DFT results

tetragonal CaGeN [P4/nmm], uniaxial strain ε = +2% along [001] by MACE-MPA-0 (machine-learned potential) → volume 16.2 Å³/atom
tetragonal SrAl2PtPb [I4mm] by hybrid DFT (HSE06) → frequency of the lowest Γ-point optical mode (negative values denote imaginary frequencies) 66.42 cm-1